Li2MnO2 (P-3m1), +1.5% uniaxial strain along [0001]
functional: PBEsol+U
magnetic moment: 1.00 μB/atom

Nb2 Pd3 Te8 (Pbam)
functional: r2SCAN+rVV10
remark: doubtful: the gap is so narrow that the bands may be inverted
electron effective mass: 0.40 m_e

BaCaTi2O6 (P4/mmm)
functional: DFT (PBE)
volume: 12.3 Å³/atom

Cd3 Na2 Te4 (P-43m), on the lattice of Na2Mg3Te4
functional: DFT-LDA
lowest optical phonon at the zone centre (negative if imaginary): 38.44 cm⁻¹